| crystal | case | theory | remark | ΔE_diss(0 K) [eV] |
|---|---|---|---|---|
| Br loss from NiClBr⁺ to give NiCl⁺ in the gas phase | - | ωB97M-V//ωB97X-D3(BJ) | not checked against measurements; a ground state's spin is unsure | 1.56 |
| unimolecular decomposition IrHCl3⁻ → H + IrCl3⁻ in vacuum | - | ωB97M-V//ωB97X-D3(BJ) | not checked against measurements; a ground state's spin is unsure | 2.64 |
| the gas-phase dissociation TiCpF3⁻ → TiCpF2⁻ + F | - | ωB97M-V//ωB97X-D3(BJ) | not checked against measurements; a ground state's spin is unsure | 5.94 |
| gas-phase dissociation SF3Cl⁺ (in loosely held pieces) → SF3 + Cl⁺ | - | ωB97M-V//ωB97X-D3(BJ) | not checked against measurements | 5.02 |
| OH elimination from gaseous Ge(OH)2⁺ yielding Ge(OH)⁺ | - | ωB97M-V//ωB97X-D3(BJ) | not checked against measurements | 1.57 |
| gas-phase dissociation InMe(NEt2)⁺ → In(NEt2)⁺ + CH3 | - | ωB97M-V//ωB97X-D3(BJ) | not checked against measurements | 1.86 |
| gas-phase dissociation ZrCp2Cl⁺ → ZrCpCl⁺ + Cp | - | ωB97M-V//ωB97X-D3(BJ) | not checked against measurements | 4.66 |
| F⁻ + CH2FCF dissociation channel of the weakly bound gas-phase adduct CH2FCF2⁻ | parent molecule: 1,1,2-trifluoroethyl radical | ωB97M-V//ωB97X-D3(BJ) | not checked against measurements | 3.39 |
| gas-phase dissociation triaz⁻ → CH3CHNNNCH(CH3)2 + CH3⁻ | parent molecule: the neutral radical of the 1,3-diisopropyltriazenido ligand | ωB97M-V//ωB97X-D3(BJ) | not checked against measurements | 2.96 |
| the gas-phase dissociation SeOF2⁻ → SeF2⁻ + O | - | ωB97M-V//ωB97X-D3(BJ) | not checked against measurements | 4.31 |
| the gas-phase dissociation GeCl2(OtBu)⁺ → GeCl(OtBu) + Cl⁺ | - | ωB97M-V//ωB97X-D3(BJ) | not checked against measurements; the ion is at best metastable | 7.13 |
| gas-phase dissociation WCl5(NHMe)⁻ → WCl5⁻ + NHMe | - | ωB97M-V//ωB97X-D3(BJ) | not checked against measurements; far from the other functionals | 2.41 |